Simulation summary

With DFT-PBEsol, we obtain for Al$_2$AgCuCl$_8$ (P-4) a formation energy of -1.21 eV/atom.